Simulation summary

Task: estimate the HSE result for a (001)-oriented RhPtPd4 surface (C2/m, #12) (12.6 Å film) (remark: doubtful: it includes the strain energy of another functional's geometry).
Answer: surface energy 2.00 J/m2

Q: What does HSE give for the point defect Al(Ga) (9-fold site) in CaNiGa6 (P4/mmm, #123) (1 in 24)?
A: The density of states within about 0.4 eV of the Fermi level is 0.232 states/eV per atom.

Task: estimate the HSE result for the point defect Al(B) in Ca3BPO3 (P6_3/mmc, #194) (1 in 6).
Answer: substitution energy 1.71 eV

Task: estimate the PET-MAD-S 1.6 (machine-learned potential) result for BaSr2Cu3As3 (R32).
Answer: shear modulus (Hill average) 36.29 GPa, Young's modulus (Hill average) 89.93 GPa, highest zone-centre vibration of the computed cell 212.8 cm⁻¹, energy of mixing from SrCuAs and BaCuAs in the P-6m2 structure 8.772 meV/atom, Poisson's ratio (Hill average) 0.239 and longitudinal speed of sound in a polycrystal 4.300 km/s

Q: What does rev-vdW-DF2 give for Re substituting for Mg in AlB2-type MgB2 (P6/mmm) (1 in 24)?
A: The density of states within about 0.4 eV of the Fermi level is 0.222 states/eV per atom.

Task: estimate the vdW-DF-cx result for a neutral Nb vacancy in TaNb4Si3 (C2/c) (32-atom cell, from the pure elements) (remark: doubtful: it includes the strain energy of another functional's geometry).
Answer: formation energy 3.53 eV

Q: What does GGA-PBEsol give for FeCoP4 (P2/m, #10)?
A: The density of states within about 0.4 eV of the Fermi level is 0.355 states/eV per atom, the spin polarisation near the Fermi level is 8.91 % and the largest spin moment on one atom is 0.134 μB.

Task: estimate the r²SCAN+D3(BJ) result for the neutral point defect Ca(Cu) in CaPt3Cu2 (P6/mmm, #191) (36-atom cell, from the pure elements).
Answer: formation energy -0.23 eV